DFT results

crystal	case	theory	remark	result
free-standing 2H-WS2 monolayer with an adsorbed Cr atom	-	HSE	such sites, shapes and spins missed their lab check	Cr height above the top atomic layer in charge state 0 1.84 Å; Cr Bader charge, charge state 0 0.53 e
monoclinic-phase HfO2(001) capacitor with Ti3AlC(001) electrodes	O atom (bonded to 2 Hf at 2.00 to 2.03 Å and 1 Ti at 2.15 Å; 2.9 Å from the defect's centre; 2.1 Å into the monoclinic HfO2(001) from the electrode's outer plane) at interstitial N (0.4 Å outside the electrode's outer plane) in a stack	PBEsol ΔSCF on r²SCAN geometries	atoms' shifts narrowly missed their lab check; one small model of the interface; the stack's own moments are left out	O 1s binding energy shift with respect to the same atom without the defect -0.08 eV; initial-state contribution to the O 1s core-level shift relative to the same atom without the defect -0.17 eV; final-state (screening) contribution to the O 1s binding energy shift relative to the same atom in the defect-free structure 0.09 eV
Mo(NH2)Br3_ads → MoBr3_ads + NH2_ads on Mo2N(001) (β phase, Mo/N surface termination)	-	rev-vdW-DF2	a reactant or product has no intact minimum; further bonds break past the saddle	TS Mo···N distance (bond cleavage) 2.69 Å; TS imaginary mode frequency with a frozen slab (absolute value) 149 cm⁻¹; net QTAIM charge on the adsorbate in the transition state -1.28 e; ZPE correction to Ea,fwd -0.04 eV
Hf0.5Zr0.5O2:Ge (6.25 cat%) in the monoclinic P21/c phase	polar-phase (001) in-plane lattice, ε∥ = 0%, this phase in its lowest-energy epitaxial orientation, single quasirandom Hf15Zr15Ge2O64 supercell	r²SCAN	not checked against measurements	energy above the polar Pca2_1 film -23.7 meV per formula unit